Computed values

Task: estimate the r²SCAN result for oxygen interstitial migration in PtAl2 in Fm-3m (remark: not checked against measurements; a lower, broken-up form of the interstitial isn't counted).
Answer: migration energy for three-dimensional diffusion excluding zero-point energy 0.25 eV and activation barrier for 3D migration including zero-point vibrational energy 0.23 eV

Task: estimate the RPBE on rescaled r²SCAN geometries result for chlorine interstitial migration in NiAl in Pm-3m (remark: not checked against measurements; the small cell strains the interstitial, raising its energy; the small cell strains the saddle, raising its energy).
Answer: migration energy for three-dimensional diffusion excluding zero-point energy 0.26 eV and Em for 3D diffusion (incl. r2SCAN ZPE) 0.24 eV

Task: estimate the r²SCAN result for oxygen interstitial migration in Pt in Fm-3m (remark: this method missed its lab check on diffusivities; run without spin, though r2SCAN would give the crystal moments).
Answer: migration energy for three-dimensional diffusion excluding zero-point energy 1.66 eV and activation barrier for 3D migration including zero-point vibrational energy 1.62 eV

Task: estimate the r²SCAN result for I migration by the interstitial mechanism in TiN in Fm-3m (at rest I takes a site of N and pushes that atom out) (remark: not checked against measurements; the small cell strains the interstitial, raising its energy; the small cell strains the saddle, raising its energy; a lower path may have been missed).
Answer: migration energy for three-dimensional diffusion excluding zero-point energy 3.83 eV and activation barrier for 3D migration including zero-point vibrational energy 3.81 eV